compound  space group  case  theory  remark  result
NiCu2Ag  P4/mmm  on the lattice of NiCu2Zn  GGA-PBEsol  -  calculated bandgap 0.00 eV
La3FeAl2O9  P4/mmm  at 12 GPa  r²SCAN  doubtful: the k-mesh, or the interpolation on it, may be too coarse  total magnetic moment per atom 0.17 μ_B/atom
Pd2Ni2SnSi3  Pm  -  GGA-PBE  -  mass per unit volume 7.396 g/cm3; mean nearest-neighbor separation 2.374 Å; cell parameter a 5.614 Å; lattice parameter b 3.531 Å; lattice parameter c 6.039 Å; conventional unit-cell parameter β 90.59 °
Hf2VCo  P4/mmm  -  MACE-MPA-0 (machine-learned potential)  -  C44 52.51 GPa; Poisson's ratio (Hill) 0.298; polycrystalline longitudinal elastic wave velocity v_l 4.120 km s⁻¹; isotropic aggregate V_S 2.212 km s⁻¹; Debye temperature (elastic) 287.2 K